DFT results

formula, symmetry, system, functional, remark, result
rhombohedral CoW, "R-3m, rhombohedral", "(11-20) slab, d_slab = 6.7 Å", optB88-vdW, -, work function 3.90 eV
Co3Fe4, -, "(001) slab, parent-cubic {100} orientation, thickness of about 10 Å, with replacement of the outermost iron by ruthenium", HSE06, -, magnetic moment 2.41 Bohr magnetons per atom
tetragonal SrTiO3, I4/mcm, "K substituting for Ti, 1 in 8", HSE06, -, substitution energy 15.05 eV
orthorhombic VMg3O4, "Cmmm, orthorhombic", "Mg-site Ca (site 1 of 2), sublattice concentration 1/12", LDA, -, total magnetic moment per cell 0.004 Bohr magnetons; max. atomic spin moment ms 2.293 Bohr magnetons
tetragonal Nb4Si4BiSb3, "I4mm, tetragonal", -, SG4, -, DOS within ~0.4 eV of EF 0.251 states/eV per atom
monoclinic Y5CS5, "C2/m, monoclinic", "(010) slab, d_slab = 8.1 Å", r2SCAN+SOC, -, γ_surf 0.67 J m-2
rhombohedral Nb2HfTi2C5, "R3m, rhombohedral", "neutral Nb on the Ti site (site 2 of 2), calculated in a cell of 40 atoms", r²SCAN, -, "avg. 1NN radial relaxation around the defect (+ outward, − inward) 0.018 Å; maximum host-atom displacement 0.021 Å"
orthorhombic Sc4Sb3Te, "Cmmm, orthorhombic", "neutral Sb vacancy (site 1 of 2), relative to the pure elements, supercell of 32 atoms", r²SCAN, -, defect formation energy 3.57 eV
LaTaN2O, Pmc21, "(010) surface, 11.3 Å film", r2SCAN+D3(BJ), -, γ_surf 2.00 J m-2
trigonal Zn2HgS3, "P3m1, trigonal", "(11-20) slab, d_slab = 3.9 Å", HISS, -, valence band maximum below the vacuum level 6.93 eV
tetragonal Cu2RhHf3, "P4/mmm, tetragonal", -, GGA-PBEsol, -, frequency of the lowest Γ-point optical mode (negative values denote imaginary frequencies) 59.32 cm-1
SrLa5In6, Immm, "(100) surface, 8.3 Å film", HSE06, -, computed bandgap energy 0.00 eV
monoclinic RuNb2Te4, "C2/m, monoclinic", -, HISS, -, computed bandgap energy 0.00 eV
Pt2Au3Ag2, C2/m, "(100) surface, 9.5 Å film", HSE06, -, work function 5.25 eV
tetragonal BeMgSi2As4, "I-4, tetragonal", "Si-site In (site 2 of 2), sublattice concentration 1/10", r2SCAN+D3(BJ), -, computed maximum bandgap in the neighbourhood of the Fermi energy 1.440 eV; computed HOMO-LUMO gap 0.000 eV
Pd7Cu3, C2/m, "neutral Pd vacancy (site 2 of 4), 30-atom cell", r²SCAN, -, DOS within ~0.4 eV of EF 0.980 states/eV per atom
monoclinic Ga2Ca8Si, "C2/m, monoclinic", "(110) slab, d_slab = 9.9 Å", HSE06, -, computed bandgap energy 0.00 eV
tetragonal OsCs2Cl5Br, "I4mm, tetragonal", "Br-site I, sublattice concentration 1/4", r2SCAN+D3(BJ)-ATM, -, total magnetic moment per cell 8 Bohr magnetons; max. atomic spin moment ms 1.330 Bohr magnetons
monoclinic Nb2ScO6, "P21/c, monoclinic", "(010) slab, d_slab = 7.1 Å", HSE06, doubtful: it includes the strain energy of another functional's geometry, γ_surf 0.79 J m-2
cubic Mn3V4GdO12, "Im-3, cubic", "Mn-site Ni, sublattice concentration 1/6", HISS, -, DOS within ~0.4 eV of EF 0.142 states/eV per atom; spin polarization around the Fermi energy 99.99 %; total magnetic moment per cell 49 Bohr magnetons; max. atomic spin moment ms 7.005 Bohr magnetons
monoclinic ordered Tl2S0.5Se0.5, "C2/m, monoclinic", -, GGA-PBEsol, -, computed bandgap energy 0.00 eV
tetragonal Al2GaAsSb2, "I-4m2, tetragonal", "(100) slab, d_slab = 8.5 Å", HSE06, -, EA 3.91 eV
orthorhombic GaZn2Hf2, "Cmmm, orthorhombic", -, LDA, -, DOS within ~0.2 eV of EF 0.470 states/eV per atom
cubic AlRuCrHf, "F-43m, cubic", -, r²SCAN, -, max. atomic spin moment ms 3.201 Bohr magnetons